Simulation summary

TaSbS₅ (I4mm, no. 107) was studied in r2SCAN (remark: doubtful: it includes the strain energy of another functional's geometry), where its enthalpy of formation equals -0.2 eV per atom.